{"formula": "silicon", "case": "B at a substitutional site next to Ga at a substitutional site, lowest-energy configuration for each charge state", "xc": "DD-r2SCAN", "relaxation volume for q = -1, EF at the VBM [Å^3]": -13.1, "ΔV_rel (q = -1, EF = EC) [Å^3]": -10.4, "gradient of formation energy against tensile biaxial strain, (001) plane, charge -1, p-type limit (EF at VBM) [meV/%]": 102, "rate of change of the formation energy with uniaxial-stress tensile strain along [110], q = -1, Fermi energy at the valence band edge, lowest value over orientations [meV/%]": 29, "maximum strain derivative of the defect formation energy over orientations, uniaxial tension along [110], charge state -1, Fermi level at the VBM [meV/%]": 67}
{"formula": "InGaZnO4", "sg": "P2/m", "case": "Ga on Zn's site next to interstitial O, Ga and Zn ordered in rows, charge 0, spin 1/2, about C1 symmetry, nucleus: Ga with 5 O at 1.88 to 1.92 Å, part of the defect, 1.88 Å from the atom with the most spin", "xc": "hybrid DFT (HSE06)", "remark": "this charge is never the stable one; the isotropic part lacks core polarization", "Fermi contact term for ⁶⁹Ga [MHz]": -106, "b(⁶⁹Ga) (axial hf term, A∥ = a + 2b) [MHz]": 2.33}
{"formula": "COOH adsorbed on Mo(110) precovered with 1.7 PhEt per nm²", "case": "1.75 nm² cell, PhEt: ethylbenzene", "xc": "rev-vdW-DF2", "remark": "the search may have missed a lower arrangement of the layer", "net charge of the adsorbed species by Bader analysis [e]": -0.98, "adsorption-induced work function shift Δφ [eV]": 0.09, "largest harmonic frequency of the adsorbed species [cm⁻¹]": 3512}
{"formula": "gas-phase reaction Si(OCH3)3(CH2CH2CH3) + cyclo[OSiH2OSiH2] → Si(OCH3)2(CH2CH2CH3)(OSiH2OSiH2OCH3)", "case": "second reactant: a molecular model of a siloxane ring of two Si; surface modeled: silica", "xc": "PBE0-D3(BJ)//ωB97X-D3(BJ)", "remark": "not checked against measurements", "enthalpy of reaction at 298 K [kJ/mol]": -159.5}
{"formula": "amorphous SiO2 with 4.1 OH per nm²", "case": "reaction O-H* + Hf(OiPr)4 → O-Hf(OiPr)3* + iPrOH (Hf(OiPr)4 = tetraisopropoxohafnium) at a full inhibitor layer of acetic acid (bound by AcOH + OH* → C2H3O2* + H2O; 3.4 per nm²), less one molecule per cell,, 1.45 nm² cell, gas at 10 Pa", "xc": "transition-state theory on r2SCAN+rVV10", "remark": "not checked against measurements; an unconfirmed saddle; one patch of a glass that a learned potential made; the separated products may be too high; the slab has a lower form; with estimated vibrations", "log10 of the net rate per site in s⁻¹ at 150 °C, ignoring competing reactions": 4.0, "log10 of the net rate per site in s⁻¹ at 250 °C, ignoring competing reactions": 4.0, "log10 of the net rate per site in s⁻¹ at 350 °C, ignoring competing reactions": 3.5}
{"formula": "C11b MoSi2 bicrystal with Zn-for-Si substitution at its (112)[1-10] symmetric tilt boundary", "case": "1.22 solutes per nm² of boundary", "xc": "LAK + Landauer transport", "remark": "the same calculation in r2SCAN missed its lab check on pure metals' clean boundaries; may not be converged; sensitive to the cell, as the crystal has few channels", "ΔRA relative to the clean boundary [fΩ m²]": 14.9, "area-specific resistance [fΩ m²]": 31.3, "mean electron reflection probability [%]": 78.5, "ballistic Landauer conductance per unit area [×10¹⁵ S/m²]": 0.02505}
{"formula": "4H-silicon carbide", "sg": "P6_3mc, no. 186", "case": "Cl substitutional on C, 4H polytype, C(h) site, q = +3, no phonon-carrier scattering, defect concentration 1×10²⁰ cm⁻³, directionally averaged", "xc": "PBEsol (partly with r2SCAN force constants) + T-matrix and Boltzmann transport", "remark": "the same calculation in r2SCAN missed its lab check on dopants that give free carriers; from a small supercell, whose images affect the defect strongly", "lattice thermal conductivity at 300 K with defect scattering from the mass difference only [W m⁻¹ K⁻¹]": 318}
{"formula": "amorphous organosilicate dielectric (SiCOH) containing one -CH3 group per silicon atom (simulated as Si22C22O33H66)", "case": "reaction Si-O + H2 → Si-H + H-O of one molecule with one Si-O bond, attack at the Si of one SiO2C2 unit, 1.64 Å bond taken as typical, leaving O shared by 2 Si with a bridging angle of 149°", "xc": "transition-state theory on r2SCAN+rVV10", "remark": "not checked against measurements; the glass is a bond-switching model; no tunnelling or back reaction", "pre-exponential factor including the ZPE term at 25 °C (log10 of the value in s⁻¹)": 11.0, "common logarithm of the rate constant in s⁻¹ at T = 400 °C, given a molecule neighboring the bond": -9.2, "reaction rate per bond at 400 °C in equilibrium with a gas reservoir at 1 bar (log10 of the value in s⁻¹)": -14.0, "pre-exponential factor including the ZPE term at 400 °C (log10 of the value in s⁻¹)": 10.8, "common logarithm of the rate constant in s⁻¹ at T = 900 °C, given a molecule neighboring the bond": -0.9, "reaction rate per bond at 900 °C in equilibrium with a gas reservoir at 1 bar (log10 of the value in s⁻¹)": -5.1}